First-principles data

Y₄P₂S₃ (space group P-6m2), point defect F_S, 1 in 9 / DFT (LDA) / substitution energy: -2.8 eV